DFT results

With r2SCAN, we obtain for CsAlSeS (Ama2) a lowest optical phonon frequency at Γ (imaginary shown as negative) of 28.40 1/cm, a mean electronic dielectric constant ε$_{∞}$ of 3.176 and a directionally averaged long-wavelength refractive index of 1.782.

Calculations on ScAgSe2 (C2/m) (on the lattice of ScAgS2) with PBEsol yield a theoretical bandgap of 0.00 eV.

With PBEsol+SOC, we obtain for ScNi$_{2}$Al (P6$_{3}$/mmc, no. 194) a D(E) averaged from about 0.2 eV below to about 0.2 eV above E$_{F}$ of 0.777 states/eV per atom.

With HSE06, we obtain for Co$_{4}$HfV$_{3}$ (Im$\bar{3}$m, no. 229) a cell volume per atom of 13.4 Å³ per atom.